First-principles data

amorphous SiO2 surface with 1.4 free OH/nm², etch step (*O)3Si(OH) + HF(g) + H2O(g) → (*O)2SiF(OH) + *OH + H2O(g) (HF breaking the Si-O back bond, with H2O as the proton's relay), reaction site: Si, initial bonds to O: 1.62, 1.64, 1.64 and 1.66 Å, bond broken: 1.66 Å, cell area: 1.45 nm² / rev-vdW-DF2//r²SCAN+rVV10 (remark: r2SCAN+rVV10 missed its lab check on barriers; a lower path may exist; one patch of a glass that a learned potential made; one site of one small amorphous model; the saddle covers only part of the step; the surface is metastable, as it has a lower form) / reaction barrier measured from the adsorbed initial state: 0.59 eV / relative TS energy (separated reactants = 0): -0.58 eV / Ea,rev (from adsorbed products): 1.96 eV / overall Ea (max. rise from any state to a later one, incl. desorption): 0.64 eV
otherwise clean Ge(001)-2×1, reaction PCl2* → PCl* + Cl* (decomposition of an adsorbed fragment; the group's Cl moves to a surface Ge atom that is two bonds from its site, and its P atom bonds to a surface Ge atom that is bonded to its site) at neighbouring atoms of two dimers in one row (Ge-PCl2 and Ge-Cl), 2.56 nm² cell / HSE06-D3(BJ)//r²SCAN+rVV10 (remark: r2SCAN+rVV10 missed its lab check on barriers; a spin crossing wasn't calculated) / activation barrier: 0.76 eV / reverse barrier: 1.19 eV
Si(100)-(2×1), with one H on each dimer atom, reaction Si-H* + GeBr4 → Si-GeBr3* + HBr (ligand exchange on a hydrogen-ended surface), 1.18 nm² cell / HSE06-D3(BJ)//r²SCAN+rVV10 with a ωB97M-V cluster correction (remark: not checked against measurements) / ΔE‡ relative to the adsorbed reactants: 1.75 eV / relative energy of the TS (separated reactants = 0): 1.18 eV / activation barrier for the reverse reaction, starting from the adsorbed products: 1.73 eV / overall Ea (max. rise from any state to a later state, incl. desorption): 1.75 eV
β-Si3N4(0001) surface with 6.0 NH2/nm² and 6.0 NH/nm², reaction N-SiH2Cl* + NH3 + NH3 → N-SiH2(NH2)* + NH3·HCl (co-reactant's ligand exchange; following N-H* + SiH2Cl2 → N-SiH2Cl* + HCl; the grafted Si is bonded to one NH of the surface), cell cross-section 1.50 nm² parallel to the surface / rev-vdW-DF2//r²SCAN+rVV10 (remark: r2SCAN+rVV10 missed its lab check on barriers) / activation energy with respect to the adsorbed reactant: 0.39 eV / saddle-point energy relative to the separated reactants: -0.20 eV / Ea,rev (from adsorbed products): 0.31 eV
Si0.5Ge0.5(100)-(2×1):Cl (one Cl per dimer atom), etch step (*Si)SiCl3 → *SiCl + SiCl2(g) (SiCl2 leaving; once the site has reacted with 2 Cl2), at the Si initially bonded to Cl at 2.05, 2.05 and 2.06 Å and to Si at 2.46 Å, breaking its 2.06 Å and 2.46 Å bonds, 1.22 nm² cell / RPBE//r²SCAN+rVV10 (remark: r2SCAN+rVV10 missed its lab check on barriers; includes the strain of a crowded layer; one random arrangement of the alloy) / energy barrier: 0.45 eV / overall Ea (max. rise from any state to a later one, incl. desorption): 0.45 eV